{"formula": "Mo3Si", "sg": "Pm-3n", "case": "dissolved Fe, rich limits set by the pure elements or spontaneous vacancies, ignoring other compounds", "xc": "optB86b-vdW on r2SCAN geometries", "remark": "not checked against measurements", "equilibrium activation energy for diffusion by the interstitial mechanism, relative to its most stable site (Mo-rich limit) [eV]": 5.08, "equilibrium activation energy for diffusion by the interstitial mechanism, relative to its most stable site (Si-rich limit) [eV]": 4.93}
{"formula": "titanium boride TiB2", "sg": "P6/mmm, No. 191", "case": "Os solute, chemical-potential range limited by precipitation of the pure elements or by vacancies forming spontaneously, without other compounds as competing phases", "xc": "r2SCAN meta-GGA", "remark": "not checked against measurements; may not be converged with the cell's size; this route is in doubt", "equilibrium activation energy for diffusion by the interstitial mechanism, relative to its most stable site (Ti-rich limit) [eV]": 8.19, "equilibrium activation energy for diffusion by the interstitial mechanism, relative to its most stable site (B-rich limit) [eV]": 11.56}
{"formula": "MoP", "sg": "P-6m2", "case": "dissolved Li, rich limits set by the pure elements or spontaneous vacancies, ignoring other compounds", "xc": "optB86b-vdW on r2SCAN geometries", "remark": "not checked against measurements", "equilibrium activation energy for diffusion by the interstitial mechanism, relative to its most stable site (Mo-rich limit) [eV]": 2.88, "equilibrium activation energy for diffusion by the interstitial mechanism, relative to its most stable site (P-rich limit) [eV]": 4.25}
{"formula": "tungsten carbide W2C", "sg": "P-31m, No. 162", "case": "Ga solute, chemical-potential range limited by precipitation of the pure elements or by vacancies forming spontaneously, without other compounds as competing phases", "xc": "PBEsol on r2SCAN geometries", "remark": "not checked against measurements", "equilibrium activation energy for diffusion by the interstitial mechanism, relative to its most stable site (W-rich limit) [eV]": 4.24, "equilibrium activation energy for diffusion by the interstitial mechanism, relative to its most stable site (C-rich limit) [eV]": 4.35}
{"formula": "palladium silicide Pd2Si", "sg": "P-62m, No. 189", "case": "Re solute, chemical-potential range limited by precipitation of the pure elements or by vacancies forming spontaneously, without other compounds as competing phases", "xc": "optB86b-vdW on r2SCAN geometries", "remark": "not checked against measurements; this route is in doubt", "equilibrium activation energy for diffusion by the interstitial mechanism, relative to its most stable site (Pd-rich limit) [eV]": 2.93, "equilibrium activation energy for diffusion by the interstitial mechanism, relative to its most stable site (Si-rich limit) [eV]": 3.94}
{"formula": "titanium silicide TiSi", "sg": "Pnma, No. 62", "case": "W solute, chemical-potential range limited by precipitation of the pure elements or by vacancies forming spontaneously, without other compounds as competing phases", "xc": "PBEsol on r2SCAN geometries", "remark": "not checked against measurements; this route is in doubt", "equilibrium activation energy for diffusion by the interstitial mechanism, relative to its most stable site (Ti-rich limit) [eV]": 5.31, "equilibrium activation energy for diffusion by the interstitial mechanism, relative to its most stable site (Si-rich limit) [eV]": 7.02}
{"formula": "zirconium silicide ZrSi2", "sg": "Cmcm, No. 63", "case": "Li solute, chemical-potential range limited by precipitation of the pure elements or by vacancies forming spontaneously, without other compounds as competing phases", "xc": "PBEsol on r2SCAN geometries", "remark": "not checked against measurements", "equilibrium activation energy for diffusion by the interstitial mechanism, relative to its most stable site (Zr-rich limit) [eV]": 3.56, "equilibrium activation energy for diffusion by the interstitial mechanism, relative to its most stable site (Si-rich limit) [eV]": 2.71}
{"formula": "Ta4N5", "sg": "I4/m", "case": "dissolved Be, rich limits set by the pure elements or spontaneous vacancies, ignoring other compounds", "xc": "r2SCAN meta-GGA", "remark": "not checked against measurements; this route is in doubt", "equilibrium activation energy for diffusion by the interstitial mechanism, relative to its most stable site (Ta-rich limit) [eV]": 4.58, "equilibrium activation energy for diffusion by the interstitial mechanism, relative to its most stable site (N-rich limit) [eV]": 6.20}
{"formula": "titanium silicide TiSi2", "sg": "Cmcm, No. 63", "case": "Ta solute, chemical-potential range limited by precipitation of the pure elements or by vacancies forming spontaneously, without other compounds as competing phases", "xc": "optB86b-vdW on r2SCAN geometries", "remark": "not checked against measurements", "equilibrium activation energy for diffusion by the interstitial mechanism, relative to its most stable site (Ti-rich limit) [eV]": 6.14, "equilibrium activation energy for diffusion by the interstitial mechanism, relative to its most stable site (Si-rich limit) [eV]": 7.45}
{"formula": "tantalum nitride TaN", "sg": "P-62m, No. 189", "case": "V solute, chemical-potential range limited by precipitation of the pure elements or by vacancies forming spontaneously, without other compounds as competing phases", "xc": "RPBE on r2SCAN geometries", "remark": "not checked against measurements; may not be converged with the cell's size; this route is in doubt", "equilibrium activation energy for diffusion by the interstitial mechanism, relative to its most stable site (Ta-rich limit) [eV]": 8.33, "equilibrium activation energy for diffusion by the interstitial mechanism, relative to its most stable site (N-rich limit) [eV]": 10.29}
{"formula": "tungsten nitride WN", "sg": "Pm-3m, No. 221", "case": "Os solute, chemical-potential range limited by precipitation of the pure elements or by vacancies forming spontaneously, without other compounds as competing phases", "xc": "PBEsol on r2SCAN geometries", "remark": "not checked against measurements; a lower, disordered structure isn't counted; a lower resting form isn't counted; this route is in doubt", "equilibrium activation energy for diffusion by the interstitial mechanism, relative to its most stable site (W-rich limit) [eV]": 5.66, "equilibrium activation energy for diffusion by the interstitial mechanism, relative to its most stable site (N-rich limit) [eV]": 6.75}
{"formula": "cobalt silicide CoSi2", "sg": "Fm-3m, No. 225", "case": "Cr solute, chemical-potential range limited by precipitation of the pure elements or by vacancies forming spontaneously, without other compounds as competing phases", "xc": "PBEsol on r2SCAN geometries", "remark": "not checked against measurements", "equilibrium activation energy for diffusion by the interstitial mechanism, relative to its most stable site (Co-rich limit) [eV]": 3.23, "equilibrium activation energy for diffusion by the interstitial mechanism, relative to its most stable site (Si-rich limit) [eV]": 3.23}
{"formula": "rhodium silicide RhSi", "sg": "Pnma, No. 62", "case": "Ti solute, chemical-potential range limited by precipitation of the pure elements or by vacancies forming spontaneously, without other compounds as competing phases", "xc": "RPBE on r2SCAN geometries", "remark": "not checked against measurements", "equilibrium activation energy for diffusion by the interstitial mechanism, relative to its most stable site (Rh-rich limit) [eV]": 3.46, "equilibrium activation energy for diffusion by the interstitial mechanism, relative to its most stable site (Si-rich limit) [eV]": 3.45}